Calculated properties

CsMnBr3 (space group P63/mmc) by HSEsol -> ΔEf -1.6 eV/atom
InNd4S9Sb (space group P4_32_12), structure from r2SCAN relaxation by mBJ (remark: 4f levels left out) -> calculated direct gap Eg^dir 2.89 eV
C14 Laves phase Fe2Nb by B3LYP -> net magnetization 1.6 μB per atom
wurtzite ZnO (space group P63mc) by PBE (remark: the highest polar mode's) -> νTO(Γ) 365 1/cm [measured: zone-centre TO phonon = 380 cm⁻¹ (wurtzite, A1, bulk sample, Raman spectroscopy)]